| formula | symmetry | system | functional | remark | result |
|---|---|---|---|---|---|
| Ir(111), with a quarter layer of O in fcc hollows (2×2) | - | Si atom (in H4NSi3; bonded to H and N, and to O and Ir of the surface) of reacted trisilylamine (split into H4NSi3 (on Ir and O) and 5 × H (on Ir)), coverage 0.98 per nm² | PBEsol ΔSCF on r2SCAN+rVV10 geometries | its lab check passed, but had no case like this; other products may be lower | Si 2p3/2 XPS peak position on a Fermi-referenced binding-energy scale calibrated with one measured line 100.39 eV |
| bare Mo(110) | - | reaction Ru(tmm)(CO)3 → C7H5O3Ru* + H* (by C-H scission; Ru(tmm)(CO)3 = tricarbonyl(trimethylenemethane)ruthenium) at a full inhibitor layer of acetic acid (bound by AcOH → C2H3O* + O* + ½ H2; 3.9 per nm²), 1.54 nm² cell | r2SCAN+rVV10 | not checked against measurements; an unconfirmed saddle; the inhibitors move aside, over an unknown barrier | apparent activation energy relative to the separated reactants 0.10 eV; transition-state energy relative to the adsorbed state 0.62 eV; ETS(inhibited) − ETS(uninhibited), each at its best site 5.29 eV |
| the aqueous oxidation of the Ge-Ge bond of GeF3-GeH3 (a cluster model of germanium) by H2O2 | - | 3 further explicit waters, etchant at 1 mol/L, multistep oxidation | B3LYP-D4/C-PCM | this method missed its lab check; B3LYP-D4 and ωB97M-V disagree, so the saddle may be misplaced; ωB97M-V's barriers for Ge and SiGe are far above those from measured etch rates | Gibbs free energy increase at 25 °C between the two points that define the ωB97M-V barrier 49.2 kJ/mol |
| hexagonal wurtzite Al0.75Sc0.25N with a cation-site Zn fraction of 4.17% and an anion-site O fraction of 4.17% | - | zero stress, single Al34Sc12Zn2N46O2 SQS, monodomain state | LDA | not checked against measurements | piezoelectric coefficient e33 2.48 C/m2; piezoelectric coefficient e31 -0.76 C/m2; piezoelectric coefficient e15 -0.31 C/m2; substrate-clamped piezoelectric coefficient (e31,f) -2.21 C/m2 |
| Si-terminated bare CoSi2(111) surface (outermost trilayer Si-Co-Si) | - | surface Si atom (bonded to 2 Co, and to N of the adsorbate; 0.1 Å above the adsorbate-free surface's top heavy atom; one of 2 alike) beside adsorbed atomic N, adsorbate coverage of 0.91 per nm² | PBEsol ΔSCF on r2SCAN+rVV10 geometries | its lab check passed, but had no case like this; a bond of the surface opens | Si 2p3/2 XPS peak position on a Fermi-referenced binding-energy scale calibrated with one measured line 99.57 eV; XPS chemical shift of Si 2p3/2 from the substrate component -0.01 eV |
| aqueous half-reaction [SeO3(OH)]⁻ + 2 H⁺ + 2 e⁻ ⇌ [SeO2(OH)]⁻ + H2O | - | - | PBE0-D3(BJ)/SMD//B3LYP-D4 with no outer waters | the same calculation in ωB97M-V/SMD missed its lab check; the method's mean absolute error on like measurements is 0.38 V | standard redox potential (vs. SHE) 0.89 V |
| amorphous Si3N4 with 4.3 NH2 and 4.3 NH per nm² | - | inhibitor layer of CF3C2H4SH (bound by CF3C2H4SH + NH2* → C3H4SF3* + NH3), 1.16 nm² cell | HSE06-D3(BJ)//r2SCAN+rVV10 | r2SCAN+rVV10 missed its lab check on layers' densities and losses; one patch of a glass that a learned potential made; the slab has a lower form; this layer may not form | incremental reaction energy per molecule from 0 to 0.9 molecules per nm² -0.56 eV; incremental reaction energy per molecule from 0.9 to 1.7 molecules per nm² -0.45 eV; incremental reaction energy per molecule from 1.7 to 2.6 molecules per nm² -0.47 eV; incremental reaction energy per molecule from 2.6 to 3.4 molecules per nm² -0.06 eV; incremental reaction energy per molecule from 3.4 to 4.3 molecules per nm² 0.50 eV |
| dicobalt hexacarbonyl tert-butylacetylene adsorbed on bare monoclinic ZrO2(-111) | - | coverage 0.75 per nm², intact | ωB97M-V//r2SCAN+rVV10 | not checked against measurements; at best metastable, as a reacted form is lower in r2SCAN+rVV10 | E_slab+ads − E_slab − E_ads,free -1.75 eV |
| a-SiO2 (4.1 OH/nm²) | - | reaction [C8H17O3P]H* + RuO4 → [C8H17O3P]ORuO2(OH)* at a full inhibitor layer of octylphosphonic acid (bound by OctPO3H2 + OH* → PC8H18O3* + H2O; 4.1 per nm²), less one molecule per cell,, 1.45 nm² supercell | r2SCAN+rVV10 | an unconfirmed saddle; one patch of a glass that a learned potential made; the reference layer relaxed to a lower form; the slab has a lower form | atoms-in-molecules (AIM) charge of the reacting C atom at the transition state -0.09 e; atoms-in-molecules (AIM) charge of the reacting H atom at the transition state 0.41 e |
| rhombohedral B4C | - | - | RPBE//rev-vdW-DF2 | not checked against measurements | ΔHf(298 K), harmonic approximation -0.033 eV/atom |
| monoclinic HfO2 | - | Ru_i center, overall spin moment 1 μB when the defect charge is +1, 0 μB when it is 0 | DD-r2SCAN | such values missed their lab check | FWHM at 0 K of the luminescence from electron capture by a centre of charge +1 0.48 eV |
| α-Al2O3 | R-3c | (V_Al–Si_Al) defect complex, charge -1, spin 1/2, about C1 symmetry, nucleus: O with 4 Al at 1.86 to 2.01 Å, 2.5 Å from the atom with the most spin | DD-PBE0 on HSE06 geometries | - | Fermi contact hyperfine coupling a_iso of ¹⁷O -16.7 MHz; ¹⁷O anisotropic hfi parameter (A∥ − a)/2 -15.3 MHz; ¹⁷O CQ -1.37 MHz; Voronoi spin population of the atom 0.084 electrons |